First-principles data

1. B3N2P in P3m1, No. 156, germanium replacing phosphorus (Ge_P), 1 out of 4: r2SCAN+rVV10 D(E) averaged from about 0.4 eV below to about 0.4 eV above E_F 0.061 states/eV per atom
2. NbW2S4Se2 in Cm, No. 8, bromine replacing sulfur (Br_S) (site 3 of 4), 1 out of 12: PBE+D3(BJ) (remark: doubtful) D(E) averaged from about 0.4 eV below to about 0.4 eV above E_F 0.233 states/eV per atom